[DD-RSH-CAM] monoclinic Zn2CdTe3 in Cc, Te monovacancy, site 4a at 0.13 0.26 0.87 (remark: further charges may be stable): transition level (+2/0) above E_v = 0.99 eV, transition level (+2/0) below E_c = 1.46 eV, transition level (0/−2) above E_v = 1.79 eV, transition level (0/−2) below E_c = 0.67 eV
[r2SCAN with HSE06 band edges] zircon-type HoAsO4, H in an interstitial position, in the growth that favours it most: energy of formation for net charge +1 with the electron chemical potential at the VBM = -2.18 eV, energy of formation for net charge 0 with the electron chemical potential at the VBM = 2.13 eV, energy of formation for net charge -1 with the electron chemical potential at the VBM = 6.04 eV
[r2SCAN] scheelite-type ReRbO4, (001) slab, top layer 2 O, then RbRe, from the bulk band edges: electron affinity (EA) = 3.16 eV
[r2SCAN with HSE06 band edges] chekhovichite (Bi2Te4O11), interstitial Bi (remark: further charges may be stable): unpaired electron number in the q = +5 state = 0.00, unpaired electron number in the q = +4 state = 1, unpaired electron number in the q = +3 state = 0.00, unpaired electron number in the q = +1 state = 0.00, unpaired electron number in the q = -1 state = 0.00, unpaired electron number in the q = -2 state = 1
[HSE06] rhombohedral InGeSe in R-3m, Cl-on-Se substitution: donor level (+1/0) above E_v = 0.74 eV, donor ionization energy (+1/0) = 0.01 eV
[r2SCAN with HSE06 band edges] tetragonal Ga2MgGeN4 in I-42m, Ge monovacancy (remark: further charges may be stable): transition level (+4/+3) above E_v = 0.58 eV, transition level (+4/+3) below E_c = 2.85 eV, triple donor level (+3/+2) above E_v = 0.88 eV, triple donor level (+3/+2) below E_c = 2.55 eV, double donor level (+2/+1) above E_v = 1.16 eV, double donor level (+2/+1) below E_c = 2.26 eV
[HSE06] MgHgTe2 in R3m, (01-18) surface, ending in MgTe (out of MgHgTe2) over MgHgTe2, from the bulk band edges: electron affinity (EA) = 4.85 eV
[r2SCAN] orthorhombic Cr2Nb4Si5 in Ibam, neutral Cr monovacancy, Cr-rich: formation energy before relaxation = 1.62 eV, Δμ_tot = 2.2 μB